First-principles data

RPBE//rev-vdW-DF2 gives the CHCHO* fragmentation step giving HCO* + CH* on an Mo(321) slab (remark: not checked against measurements) a ΔE_rxn (species adsorbed separately) of 0.01 eV.

r2SCAN+rVV10 gives the reaction HfCp(NMe2)3 → Hf(C5H5)(NMe2)2* + NMe2* (dissociative adsorption) on bare (1̄11) surface of monoclinic HfO₂ (lateral cell area of 1.31 nm²) (remark: not checked against measurements) a reaction energy with the separated reactants as the zero of energy, to the product of -2.94 eV and a reaction energy relative to the separated reactants, product at the best site found of -3.90 eV.

optB88-vdW//rev-vdW-DF2 gives the reaction cyclo[CH2CH2CH2CHCH]* → cyclo[CH2CH2CHCHCH]* + H* on Si-terminated TaSi2(10-12) (remark: not checked against measurements) a ΔE_rxn (species adsorbed separately) of 0.06 eV.

HSE06-D3(BJ)//r2SCAN+rVV10 gives the reaction Ga(CH3)3(g) → Ga(CH3)2* + CH3* (dissociative adsorption; Ga(CH3)2 goes to the As atom and CH3 to the Ga atom) at two top atoms that surface each other across a trough (bare Ga and bare As) on bare GaAs(110) surface (lateral cell area of 1.35 nm²) (remark: not checked against measurements) a reaction energy with the separated reactants as the zero of energy, to the product of -1.29 eV.

r2SCAN+rVV10//rev-vdW-DF2 predicts that the reaction HCl* → Cl* + H* on Si-terminated tetragonal MoSi2(112) precovered with 4.8 Si per nm² (1.24 nm² cell) (remark: not checked against measurements; an adsorbed state may be short-lived) has a ΔE_rxn (species adsorbed separately) of -1.77 eV.

r2SCAN+rVV10 gives the reaction Si-OH + H2 → Si-H + H2O of one molecule with one Si-OH bond in amorphous SiO₂ with one OH group per six Si atoms (Si₃₆O₇₅H₆ model) (single reaction site chosen for low E_product, 1.6 Å bond, first shell of attacked Si: 4 O, of leaving O: 1 H and 1 Si, θ(Si–O–H) = 118°) (remark: this method missed its lab check on reaction energies; the glass is a bond-switching model) a ΔE_rxn (vs. free molecule + empty glass, by-product removed to the gas phase, negative = favourable) of 1.03 eV.

r2SCAN+rVV10 gives the reaction Mo(CO)3(cht·H)* + H2 → MoH(CO)3(cht·H)* + H* (with that H on an atom that held the fragment) on amorphous SiO2 with 4.1 OH per nm², carrying the product of O-H* + Mo(cht)(CO)3 → O-Mo(CO)3(cht·H)* (slab cell with a surface area of 1.45 nm²) (remark: not checked against measurements; a product has no bond to the surface, and might desorb; one patch of a glass that a learned potential made; other bonds change too; the reference surface relaxed to a lower form; the slab has a lower form) an E(adsorbed products) − E(separated reactants) of 0.09 eV.

RPBE//r2SCAN+rVV10 gives the etch step HBr(g) → Br (on 1 Zr) + H (on 1 N) (HBr splitting its H-Br bond, starting over Zr and N) on clean (100) surface of ZrN (A = 1.36 nm² per surface cell) (remark: not checked against measurements) a reaction energy with the separated reactants as the zero of energy of -1.39 eV.

r2SCAN+rVV10//rev-vdW-DF2 predicts that the reaction Ru(cyclo[CCHCHCHCHCH])* → Ru* + cyclo[CCHCHCHCHCH]* on Ru(10-11) (remark: this method puts whole depositions too far uphill) has a ΔE_rxn (species adsorbed separately) of -0.13 eV.

HSE06-D3(BJ)//r2SCAN+rVV10 predicts that the etch step H(g) → H (on its neighbour Si), with the surface's Ge-Si parted (the first reaction of H• near the Ge-Si back bond of (*Si)2GeH2; once the site has reacted with 1 H2) on H-terminated Si₀.₅Ge₀.₅(100)-(2×1) surface with one H per dimer atom (at a site where one Si atom starts bonded to Si at 2.36, Ge at 2.38, Ge at 2.39, Ge at 2.40 Å, 1.22 nm² cell) (remark: not checked against measurements; one random arrangement of the alloy) has a reaction energy with the separated reactants as the zero of energy of -0.92 eV.

optB88-vdW//rev-vdW-DF2 predicts that the decomposition of surface-bound CO to surface-bound carbon and oxygen atoms on aluminum/rhodium-terminated RhAl(110) (remark: not checked against measurements) has a ΔE_rxn (species adsorbed separately) of 1.26 eV.

HSE06-D3(BJ)//r2SCAN+rVV10 gives the etch step (*N)2(*NH)SiF + ClF3(g) → (*N)2SiF2 + *NH(ClF2) (ClF3 breaking the Si-N back bond (to *NH)) on Si₃N₄(0001) (β phase) covered by NH₂ at 6.0 per nm² and NH at 6.0 per nm² (A = 1.50 nm² per surface cell) (remark: not checked against measurements; other bonds change too) a reaction energy relative to the separated reactants, at the most favorable site found of 1.55 eV.

rev-vdW-DF2 gives *CH₂OH → *CHOH + *H on Mo₅Si₃(110) (Si-terminated) (remark: not checked against measurements) a ΔE_rxn (species adsorbed separately) of 0.00 eV.

rev-vdW-DF2//r2SCAN+rVV10 predicts that the reaction [C3H7O]* + MoO2Cl2 → Cl* + [C3H7O]MoO2Cl at a full inhibitor layer of isopropanol (bound by iPrOH + OH* → C3H7O* + H2O; 3.6 per nm²) on amorphous Al2O3 with 7.2 OH per nm² (1.11 nm² cell) (remark: not checked against measurements; one patch of a glass that a learned potential made; the slab has a lower form) has an overall reaction energy, separated reactants to separated products of 0.41 eV.

r2SCAN+rVV10 predicts that the reaction Si-H + NH3 → Si-NH2 + H2 of one molecule with one Si-H bond in hydrogenated amorphous silicon carbide (SiC:H) with 42% H (modelled as Si40C44H60) (at one 1.5 Å bond picked for a low product, with the attacked Si bonded to 1 H and 3 C, and the leaving H to 1 Si) (remark: this method missed its lab check on reaction energies; the glass is a bond-switching model) has a ΔE_rxn (vs. free molecule + empty glass, by-product removed to the gas phase, negative = favourable) of -0.41 eV.

RPBE//r2SCAN+rVV10 predicts that the reaction SiH3* → SiH2* + H* (decomposition of an adsorbed fragment; the group's H moves to a surface Si atom that is two bonds from its site) at two neighbouring top atoms (Si-SiH3 and bare Si) on otherwise H-saturated 4H-SiC(0001) (lateral cell area of 0.98 nm²) (remark: not checked against measurements) has a reaction energy of -0.03 eV.

rev-vdW-DF2//r2SCAN+rVV10 predicts that the reaction MoCl5 → MoCl4* + Cl* at a full inhibitor layer of pyrrole (bound by pyrrole → C4H4N* + ½ H2; 3.9 per nm²), less one molecule per cell, on bare TiN(100) slab (slab cell with a surface area of 1.78 nm²) (remark: not checked against measurements; the inhibitors move aside, over an unknown barrier) has an E(adsorbed products) − E(separated reactants) of -2.73 eV.

rev-vdW-DF2//r2SCAN+rVV10 gives the reaction Hf(MeCp)2Me2 → Hf(MeCp)2Me* + Me* (Hf(MeCp)2Me2 = dimethylbis(methylcyclopentadienyl)hafnium) on W(110) (clean surface) (slab cell with a surface area of 1.13 nm²) (remark: not checked against measurements) a reaction energy from the separated reactants to the adsorbed products, with the surface annealed of -4.12 eV.

r2SCAN+rVV10 predicts that the reaction Ru(EtCp)* + H2 → RuH* + EtCpH on AlN(0001), with NH2 on three in four of the top Al atoms and NH3 on the rest, carrying the product of N-H* + Ru(EtCp)2 → N-Ru(EtCp)* + EtCpH (slab cell with a surface area of 1.00 nm²) (remark: not checked against measurements; a structure isn't fully relaxed; the polar slab has an unscreened field; the precursor's own reaction is doubtful; the reference surface relaxed to a lower form) has an overall reaction energy, separated reactants to separated products of 3.51 eV and a desorption energy of the gaseous by-product of 2.55 eV.

RPBE//rev-vdW-DF2 predicts that *CH₂CNH → *CH₂CN + *H on CoSi₂(111) (Si-terminated) (remark: not checked against measurements) has a ΔE_rxn (species adsorbed separately) of 0.58 eV.

r2SCAN+rVV10 predicts that the reaction [C4H8O]H* + Ru(EtCp)2 → [C4H8O]Ru(EtCp)* + EtCpH (Ru(EtCp)2 = bis(ethylcyclopentadienyl)ruthenium) at a full inhibitor layer of butanal (bound by butanal + H* → C4H9O*; 3.0 per nm²) on hydroxylated monoclinic ZrO₂ (1̄11) surface with a bridging OH density of 4.5 nm⁻² (slab cell with a surface area of 1.33 nm²) (remark: not checked against measurements; the separated products may be too high) has an overall reaction energy, separated reactants to separated products of 1.39 eV.

RPBE//rev-vdW-DF2 predicts that NH₃* + O* → NH₂* + OH* on Ni(111) (remark: not checked against measurements) has a ΔE_rxn (species adsorbed separately) of 0.40 eV.

optB88-vdW//rev-vdW-DF2 gives Rh(CH₂CHCH₂)₃* + O* → Rh(CH₂CHCH₂)₂* + CH₂CHCH₂O* on Rh(111) (remark: this method puts whole depositions too far uphill) a ΔE_rxn (species adsorbed separately) of -1.75 eV.

RPBE//rev-vdW-DF2 predicts that the fragmentation of surface-bound CNH₂ into surface-bound NH₂ and a carbon adatom on the (001) face of beta-Mo₂N terminated by molybdenum and nitrogen (remark: not checked against measurements) has a ΔE_rxn (species adsorbed separately) of -0.81 eV.

RPBE//rev-vdW-DF2 gives CH₂CH₂OH* → CHCH₂OH* + H* on Ir(111) (remark: not checked against measurements) a ΔE_rxn (species adsorbed separately) of -0.03 eV.

r2SCAN+rVV10 gives the reaction Al-O + HF → Al-F + H-O of one molecule with one Al-O bond in a-Zr₂Al₂O₇ (one typical bond, r(Al–O) = 1.78 Å, CN(attacked Al) = 5 O, CN(leaving O) = 2 Al + 1 Zr, θ at O = 95°, 136° relative to the bond) (remark: this method missed its lab check on reaction energies; a learned potential made the glass; other bonds change too; the search is unsure in glasses with a metal; the molecule falls apart with no barrier; the attacked bond doesn't fully break; includes a lasting rearrangement of the glass) a net reaction energy E_rxn (reference: molecule in vacuum and empty glass matrix, negative values favorable) of -0.44 eV.

RPBE//rev-vdW-DF2 gives CH₃CO* → CH₃C* + O* on Al/Co-terminated CoAl(110) (remark: not checked against measurements) a ΔE_rxn (species adsorbed separately) of -0.72 eV.

optB88-vdW//rev-vdW-DF2 predicts that *AlH₂Br → *AlHBr + *H on Al₃Ti(110) (Al-terminated) (remark: this method puts whole depositions too far uphill) has a ΔE_rxn (species adsorbed separately) of 0.08 eV.

r2SCAN+rVV10 predicts that the reaction Si-CH3 + H2O → Si-OH + CH4 of one molecule with one Si-CH3 bond in hydrogenated amorphous silicon carbonitride (SiCN:H) with 39% H (modelled as Si36N22C28H54) (at one 1.87 Å bond picked for a low transition state, with the attacked Si bonded to 2 N and 2 C, and the leaving C to 3 H and 1 Si at angles of 109°, 110° and 114° to the bond) (remark: this method missed its lab check on reaction energies; the glass is a bond-switching model) has a ΔE_rxn (vs. free molecule + empty glass, by-product removed to the gas phase, negative = favourable) of -1.48 eV.

rev-vdW-DF2//r2SCAN+rVV10 predicts that the reaction O-H* + MoCl5 → O-MoCl4* + HCl at a full inhibitor layer of aniline (bound by aniline + OH* → C6H6N* + H2O; 2.7 per nm²), less one molecule per cell, on amorphous MoO3 with 4.1 OH per nm² (a model of molybdenum's native oxide) (1.46 nm² cell) (remark: not checked against measurements; one patch of a glass that a learned potential made) has an E(adsorbed products) − E(separated reactants) of -0.84 eV.

rev-vdW-DF2 gives the reaction Al(C2H5)F2* → AlF2* + C2H5* on Al/Ir-terminated IrAl(110) (remark: this method puts whole depositions too far uphill) a ΔE_rxn (species adsorbed separately) of -0.20 eV.

HSE06-D3(BJ)//r2SCAN+rVV10 predicts that the reaction Si3H8 → SiH(SiH3)2* + H* (opening one of the surface's Si-Si bonds) on Si(100)-(2×1) with two H per dimer, one on each dimer atom (slab cell with a surface area of 1.18 nm²) (remark: not checked against measurements) has an E(adsorbed products) − E(separated reactants) of -0.68 eV.